Simulation summary

compound & case & method & remark & gallium-71 quadrupolar coupling C_Q [MHz] \\
\hline
am-InGaZnO$_{4}$ & Ga atom (bonded to 4 O; 3.32 Å from the defect) at an O vacancy holding two H (charge 0; as two H on metals; the missing O was bonded to 3 In and 1 Zn; nearest metals In at 2.1 Å, In at 2.3 Å, Zn at 2.3 Å, In at 2.4 Å and Zn at 2.9 Å) & LAK on r2SCAN geometries & such values missed their lab check; a learned potential made the glass; includes a lasting rearrangement of the glass & 19.1 \\